α-cristobalite SiO<sub>2</sub>(101) surface with a single-silanol density of 4.9 nm⁻², reaction O-SiH2(NEt2)* + O3 → O-SiH2(NEtCHMe-OOOH)* (oxidant's insertion; following O-H* + SiH2(NEt2)2 → O-SiH2(NEt2)* + HNEt2; the grafted Si is bonded to one O of the surface), lateral cell area of 1.63 nm²; r2SCAN+rVV10 (remark: an electron probably moves on adsorption; the surface has already gained unpaired spins); ZPE shift of the initial-state adsorption energy (before reaction): -0.01 eV
the reaction HCHO* → HCO* + H* on Mo(110) precovered with 1.7 C6H6 per nm², 1.75 nm² cell; harmonic transition-state theory on rev-vdW-DF2 (remark: this method missed its lab check on clean surfaces' barriers; any barrier to entering the layer is left out); log10(reaction probability per collision from the gas) at 300 °C, site blocking by the layer ignored: 0.0
diamond(111), with one H on each top C atom, after adsorbing 4.6 H per nm², reaction H(g) → H(surface), A = 0.88 nm² per surface cell; r2SCAN+rVV10 (remark: this method missed its lab check on metals; a rebuilt layer, which a real surface needn't reach); coverage-averaged reaction energy, 0 → this coverage: -1.55 eV
(2×1)-reconstructed Si(100) surface with each dimer atom capped by a single H, loss peak (mostly the Si-H stretch of SiH bonded to three Si) in the infrared difference spectrum (after less before, reacting groups only, field normal to the surface, 20 cm-1 line width) of the step Si-H* + Hf(OMe)4 → Si-Hf(OMe)3* + MeOH, A<sub>cell</sub> = 1.2 nm²; r2SCAN+rVV10 (remark: the product may have lower forms); ν̃_harm: 2161 1/cm
reaction Ir(MeCp)(cod)* → Ir(cod)* + (MeCp)* on Ir(211) precovered with 1.1 (MeCp) per nm², 1.82 nm² cell, cod: 1,5-cyclooctadiene; r2SCAN+rVV10//rev-vdW-DF2 (remark: the same calculation in rev-vdW-DF2 missed its lab check on clean surfaces' barriers); transition-state energy relative to the gas-phase reactant: -4.27 eV
cubic yttrium oxide, Y-site Bi, 6-fold O-coordinated Y site, mean distance 2.28 Å, total magnetic moment 1 μB for q = +1 and 0 μB for q = 0; DD-r2SCAN (remark: one charge is never the lowest (negative U)); mass-weighted structural difference ΔQ = (Σ m<sub>i</sub> ΔR_i²)^½ between charge states +1 and 0: 1.54 amu^½ Å; maximum atomic displacement between charge states +1 and 0: 0.13 Å
Ti diffusion along the Σ5 (001) twist grain boundary in fcc Rh; DFT-PBEsol (remark: the same calculation in r2SCAN missed its lab check; may depend on the cell's width); energy difference between the Ti interstitial or interstitialcy and the most stable state of Ti there: 1.80 eV
monoclinic hafnium oxide, Hf-site Ta adjacent to Hf-site Ba, charge 0, spin 1/2, about C1 symmetry, nucleus: Hf with 7 O at 2.03 to 2.23 Å, 2.16 Å from the atom with the most spin; DD-PBE0 on HSE06 geometries (remark: this charge is never the stable one; the isotropic part lacks core polarization); isotropic hyperfine coupling constant of ¹⁷⁷Hf: -9.49 MHz; dipolar ¹⁷⁷Hf hyperfine coupling constant T (A∥ = a<sub>iso</sub> + 2T): -0.52 MHz
InGaZnO<sub>4</sub> (R3m) with [B_Ga] = 7.7×10²⁰ cm⁻³ (6.25% of all Ga sites), Ga/Zn layer-ordered crystal, periodic neutral dopants on C<sub>s</sub> sites, pristine r2SCAN cell, no SOC; DFT-r2SCAN (remark: not checked against measurements); free carriers per dopant in the host bands: 0.00
non-crystalline In-Zn oxide of metal composition In:Zn = 1:5, O atom (bonded to 1 In and 3 Zn; 2.97 Å from the defect) at two interstitial H from a split H2 (charge 0; as one H on metal and a hydroxyl; the metals nearest to either H are Zn at 1.7 Å, Zn at 1.7 Å, Zn at 2.3 Å, Zn at 2.4 Å and Zn at 2.6 Å); HSE06 on r2SCAN geometries (remark: such values missed their lab check; a learned potential made the glass); ¹⁷O quadrupolar coupling constant C_Q: -2.47 MHz
hafnium disilicide (Cmcm), free-standing 1.3 nm diameter [100] nanowire, longitudinal transport at 300 K, one 30-atom Hf<sub>10</sub>Si<sub>20</sub> unit per period; PBEsol on rescaled r2SCAN geometries (remark: not checked against measurements; partly reconstructed from the ideal cut); ballistic conductance at E − E<sub>F</sub> = -0.2 eV: 3.55 G₀; ballistic conductance at E − E<sub>F</sub> = -0.1 eV: 2.45 G₀; ballistic conductance at E − E<sub>F</sub> = +0.1 eV: 5.70 G₀; ballistic conductance at E − E<sub>F</sub> = +0.2 eV: 5.88 G₀
gaseous SnHCl2, name: dichlorohydridotin; G0W0@ωB97X-D3(BJ)//ωB97X-D3(BJ) (remark: not checked against measurements); IE of occupied level 1, numbered from the top with degenerate levels merged: 9.4 eV; IE of occupied level 2, numbered from the top with degenerate levels merged: 11.8 eV; IE of occupied level 3, numbered from the top with degenerate levels merged: 12.0 eV; IE of occupied level 4, numbered from the top with degenerate levels merged: 12.2 eV; IE of occupied level 5, numbered from the top with degenerate levels merged: 12.6 eV; IE of occupied level 6, numbered from the top with degenerate levels merged: 13.1 eV
an O vacancy with added H near the interface of HfO2 on Si(001), 6.5 Å into the amorphous HfO2 from interface 1, the upper (001) face of Si against HfO2; DFT-r2SCAN (remark: one site in one model; a lower structure may be missing; not checked against measurements); passivation reaction energy referenced to molecular H<sub>2</sub> (E<sub>F</sub> at Si mid-gap, negative = exothermic): -1.20 eV
CaMgSi<sub>2</sub>O<sub>6</sub> glass, reaction Si-O + HF → Si-F + H-O of one molecule with one Si-O bond, single typical site: bond length 1.65 Å, Si under attack with 4 O neighbors, departing O with 2 Si neighbors and a bond angle of 121°; r2SCAN+rVV10 (remark: this method missed its lab check on reaction energies; a learned potential made the glass; other bonds change too; the search is unsure in glasses with a metal); ΔG of reaction at 25 °C, 1 bar per gas: 0.75 eV; ΔG of reaction at 400 °C, 1 bar per gas: 1.33 eV; ΔG of reaction at 900 °C, 1 bar per gas: 2.07 eV
monoclinic HfO<sub>2</sub> (P21/c) with Ca on 3.12% of its metal sites, 1.56% of its O sites vacant as charge compensation and an extra 3.12% vacant without it, relaxed lattice parameters and positions (zero stress), one Hf<sub>31</sub>CaO<sub>61</sub> SQS, no configurational averaging; DFT (LDA) (remark: not checked against measurements; a structure wasn't relaxed in its final electronic state); shortest lattice parameter of the pseudocubic cell: 5.052 Å; intermediate-length cell edge in the pseudocubic setting: 5.136 Å; longest pseudocubic axis: 5.215 Å
pentatungsten trisilicide (I4/mcm), W<sub>5</sub>Si<sub>3</sub>-type phase, stretched in the [100] direction under uniaxial stress conditions; RPBE (remark: the same calculation in r2SCAN missed its lab check); theoretical tensile strength, taken at the first true-stress peak: 22.0 GPa
ZnTe (F-43m), vacancy of Zn next to interstitial H, in its lowest form at each charge; DFT-HSE06 (remark: not checked against measurements); (0/-1) charge transition level above the VBM at -1.5% hydrostatic volume change: 0.144 eV; (0/-1) charge transition level above the VBM at +1.5% hydrostatic volume change: 0.170 eV; E<sub>v</sub>-referenced 0/-1 charge-state transition energy at -2% biaxial strain in the (001) plane, most favourable orientation: 0.157 eV; E<sub>v</sub>-referenced 0/-1 charge-state transition energy at +2% biaxial strain in the (001) plane, most favourable orientation: 0.119 eV; ε(0/-1) − E<sub>VBM</sub> for the lowest-energy orientation under [110] uniaxial stress at -1% strain: 0.134 eV; ε(0/-1) − E<sub>VBM</sub> for the lowest-energy orientation under [110] uniaxial stress at +1% strain: 0.150 eV
tetragonal germanium dioxide, Ge-site Si adjacent to Ge-site As, C2v-symmetric defect, net charge -1; HSE06 at r2SCAN's lattice; average Si–O bond length over 4 bonds to the defect Si: 1.760 Å
gallium nitride (P6<sub>3</sub>mc), cleavage through a sheet of interstitial Li in the (10-10) plane, B4 structure, planar density of lithium atoms 1.51/nm², equivalent to 1 in 4 primitive cells of the plane, zero net cell charge, atomic layers 1.84 Å apart at the cleavage plane, each half ending in Ga and N; DFT-r2SCAN (remark: on a k-mesh that may miss the band edges); calculated E<sub>g</sub> with the two halves rigidly pulled apart by 0.25 Å: 0.00 eV; calculated E<sub>g</sub> with the two halves rigidly pulled apart by 0.45 Å: 0.00 eV; calculated E<sub>g</sub> with the two halves rigidly pulled apart by 0.65 Å: 0.00 eV; calculated E<sub>g</sub> with the two halves rigidly pulled apart by 0.9 Å: 0.00 eV; calculated E<sub>g</sub> with the two halves rigidly pulled apart by 1.4 Å: 0.00 eV; calculated E<sub>g</sub> with the two halves rigidly pulled apart by 2.2 Å: 0.00 eV
clean Ru(0001), ordered monolayer of the alcohol C10H5F17O (R-OH → RO* + ½ H2, R = 1H,1H,2H,2H-perfluorodecyl); r2SCAN+rVV10 on rev-vdW-DF2 geometries (remark: this kind of calculation missed its lab check); packing density with the lowest energy per molecule among 2.27, 2.65 and 3.17: 2.65 molecules/nm²
amorphous InGaZnO_x (In/Ga/Zn molar ratio 4/1/1), O atom (bonded to 2 In and 2 Zn; 2.94 Å from the defect) at an O vacancy (charge +2; the missing O was bonded to 3 In and 2 Zn; nearest metals In at 2.3 Å, Zn at 2.5 Å, In at 2.5 Å, Zn at 2.5 Å and In at 2.6 Å); LAK on r2SCAN geometries (remark: such values missed their lab check; a learned potential made the glass; includes a lasting rearrangement of the glass); ¹⁷O quadrupolar coupling constant C_Q: -1.41 MHz
rhenium at the Σ3 (112)[1-10] symmetric tilt grain boundary in fcc copper, on the Cu site under the strongest compression, 1 solute/0.63 nm²; DFT-r2SCAN (remark: this method missed its lab check); segregation energy relative to a substitutional site in bulk Cu (negative = favorable segregation): 0.22 eV
(001) SnF<sub>4</sub>, reaction Sn(acnac)2* + F* + Hacnac(g) → Sn(acnac)3* + HF(g) (acnac = 4-iminopent-2-en-2-olate) at a top Sn atom (originally bonded to 6 F), A = 1.65 nm² per surface cell; RPBE//r2SCAN+rVV10 (remark: not checked against measurements; a state may be metastable); ligand uptake energy (negative = exothermic): 1.38 eV
hexagonal lanthanum oxide, La-site Co, total spin moment of 5 μB in the +1 charge state and 4 μB in the 0 charge state; DFT-HSE06 (remark: such barriers missed their lab check, and real ones can be far lower); Marcus barrier height for electron trapping at the defect with charge +1: 2.27 eV
added indium atom in amorphous SiOₓ at x = 1.75, charge state +3, ground-state site in each structural model, averaged over models; DFT-r2SCAN (remark: this method missed its lab check; the glass is a bond-switching model); nearest-neighbour distance from In: 2.69 Å
gaseous Sn(NCO)4, name: tetrakis(isocyanato)tin; binary-encounter-Bethe (BEB) theory on G0W0 levels//ωB97X-D3(BJ) (remark: not checked against measurements); total ionisation cross section σ<sub>ion</sub> for 100 eV electrons: 20.2 Å²; total ionisation cross section σ<sub>ion</sub> for 200 eV electrons: 17.2 Å²; total ionisation cross section σ<sub>ion</sub> for 500 eV electrons: 10.7 Å²; total ionisation cross section σ<sub>ion</sub> for 1000 eV electrons: 6.60 Å²
XeF2 adsorbed on bare wurtzite ZnO(10-10), coverage 0.75 per nm², reacted: split into Xe (on Zn) and 2 × F (on Zn), 2 Xe-F bonds opened; RPBE-D3//r2SCAN+rVV10 (remark: not checked against measurements; other products may be lower); energy of reactive adsorption from the gas phase, negative for exothermic adsorption: -2.49 eV
SiO2 on Si0.5Ge0.5(001) strained to Si, O atom (bonded to 2 Si at 1.62 to 1.64 Å with an angle of 138°; 2.5 Å from the defect's centre; 0.8 Å into the Si0.5Ge0.5 from the interface) at interstitial H (charge -1; 1.0 Å into the amorphous SiO2 from the interface) in a stack; HSE06 ΔSCF (remark: atoms' shifts narrowly missed their lab check; one small model of the interface; the alloy is an ordered stand-in; includes a wider rearrangement of the stack; atoms move off their sites); ΔE<sub>B</sub>(O 1s) relative to the same atom in the defect-free system: -0.35 eV
Ta<sub>3</sub>N<sub>5</sub> glass, reaction Ta-N + NH3 → Ta-NH2 + H-N of one molecule with one Ta-N bond, one typical site: 2.04 Å bond, attacked Ta with 6 N neighbors, leaving N with 4 Ta neighbors, angles to the bond 99°, 112° and 127°; r2SCAN on r2SCAN+rVV10 geometries (remark: barely checked against measurements; a learned potential made the glass; other bonds change too; probably about 0.2 eV too low, to judge by coupled cluster on molecules; the search is unsure in glasses with a metal; includes the molecule's move from another atom, where it may react more easily; the attacked bond doesn't fully break); E<sub>act</sub> with respect to the molecule's most favorable state next to the bond: 3.41 eV
Ti(C<sub>6</sub>H<sub>6</sub>)<sub>2</sub>-then-Si<sub>2</sub>H<sub>6</sub> thermal ALD of TiSi<sub>2</sub> on Si/Ti-terminated C54 TiSi<sub>2</sub>(131) (a < b < c), doses: 10 Pa for 2 s then 100 Pa for 10 s, with 5 s purges; a mean-field microkinetic model on r2SCAN+rVV10//rev-vdW-DF2 (worse than guessing on published processes) (remark: this model missed its lab check; the model has no sink for the precursor's carbon, so any that stays limits growth; saturation is unsure, as dense layers rebuild the surface; no growth of TiSi2, with solid SiC favoured; that may be false, as this functional puts deposition too far uphill); net Si loading per cycle at T = 400 °C: 0.00 atoms/nm²; net Ti loading per cycle at T = 400 °C: 0.00 atoms/nm²
gas-phase ion-pair formation e⁻ + Me2S → SMe⁺ (rearranged) + CH3⁻ + e⁻, parent molecule: dimethyl sulfide; CCSD(T)//ωB97X-D3(BJ) (remark: not checked against measurements); thermochemical reaction threshold ΔE(0 K): 10.89 eV
GaEt3 adsorbed on Ge(100)-(2×1), with one Cl on each dimer atom, coverage 0.78 per nm², reacted: split into GaC4H10Cl (with Cl from the surface, on Cl) and C2H5 (on Ge), 1 Ga-C bond opened; RPBE-D3//r2SCAN+rVV10 (remark: not checked against measurements; other products may be lower); energy of reactive adsorption from the gas phase, negative for exothermic adsorption: -1.24 eV